Simulation summary

the reaction ZnI* → Zn* + I* on Mo(110) was studied in rev-vdW-DF2, where its Zn-I distance in the transition state (breaking bond) equals 3.47 Å, its magnitude of the transition state's imaginary frequency (rigid slab) equals 29 cm-1, its net Bader charge on the adsorbate in the transition state equals -0.41 e and its zero-point correction to the forward barrier equals 0.00 eV.